[DFT (r2SCAN)] SrAl4Sb2O12 (space group I4/m): number of electrons in occupied 3p states per Al atom = 0.7, centroid of the occupied Al 3p PDOS (E_VBM = 0) = -3.78 eV, number of electrons in occupied 5s states per Sb atom = 0.7, centroid of the occupied Sb 5s PDOS (E_VBM = 0) = -8.06 eV, number of electrons in occupied 5p states per Sb atom = 1.1, centroid of the occupied Sb 5p PDOS (E_VBM = 0) = -4.69 eV
[DFT (r2SCAN)] orthorhombic BiNiSb (space group Pmn2₁): number of electrons in occupied 5s states per Sb atom = 1.8, DOS-weighted average of E − EF over occupied Sb 5s states = -9.36 eV, number of electrons in occupied 5p states per Sb atom = 3.4, DOS-weighted average of E − EF over occupied Sb 5p states = -3.19 eV